Calculated properties

With HSE12s, we obtain for a sheet of Mo2SSe2Te (remark: doubtful) an ionization energy of 5.31 eV.

With optB88-vdW, we obtain for a (100)-oriented film of KAuBr3 (potassium gold bromide) (~11 Å thick, indexed on the ordered crystal's axes, outermost Br replaced by Cl) an ionization energy of 5.50 eV.

Calculations on a two-dimensional (2D) nanosheet of LiZnCl3 (lithium zinc chloride) (space group Cmc2_1) (1L) with HSE03 yield an ionization energy of 8.64 eV.

With r²SCAN, we obtain for a (110)-oriented surface of Th-Ni-Pb compound ThNiPb (space group F-43m) (9.3-Å-thick slab) an ionization energy of 3.54 eV.

With HSE, we obtain for the (11-20) surface of La2NiTiO6 (space group R-3) (5.6 Å film) (remark: not the ground state) an ionization energy of 5.90 eV.

Calculations on a (100)-oriented film of CdK2GeSe4 (~8 Å thick, indexed on the ordered crystal's axes, outermost Se replaced by Te) with r²SCAN yield an ionization energy of 5.43 eV.

With GAM, we obtain for the Sr2CN2F2(11-20) surface (space group P-3m1) (4.0-Å-thick slab) an ionization energy of 4.43 eV.

Calculations on a two-dimensional (2D) nanosheet of TiHfSSe3 (space group Pm) (3 ML) with r²SCAN yield an ionization energy of 5.65 eV.

With MGGAC, we obtain for the (101) surface of TlSe-type KInS2 (space group I4/mcm) (12.6 Å film) an ionization energy of 5.15 eV.

With HSE, we obtain for the Ga3In2PSb4(11-20) surface (space group R3m) (4.3-Å-thick slab) an ionization energy of 5.37 eV.

With TASK, we obtain for a two-dimensional (2D) nanosheet of TiHf3S2Se6 (space group C2) (1L) an ionization energy of 5.97 eV.

With AM05, we obtain for a (001)-oriented surface of germanium oxide (GeO2) (space group C2/m) (15.1-Å-thick slab) an ionization energy of 8.09 eV.